{"compound": "trigonal ordered InP0.25As0.75", "space_group": "P3m1", "method": "PET-OMat-S (machine-learned potential)", "bulk modulus [GPa]": 50}
{"compound": "LiIrIn2", "space_group": "Fm-3m", "method": "PET-OMat-S (machine-learned potential)", "bulk modulus [GPa]": 99}